Computed values

- GaIn₂NSb₂ (space group P3m1), (112̄0) surface, 8.2 Å thick film: MACE-MPA-0 (machine-learned potential) γ_surf 0.15 J m-2